DFT results

* RhCu7 (Fm-3m): DFT-LDA DOS within ~0.2 eV of EF 0.474 states/eV per atom
* Pd2AuZn3 (P4/mmm), at 10 GPa: HSE DOS within ~0.2 eV of EF 0.190 states/eV per atom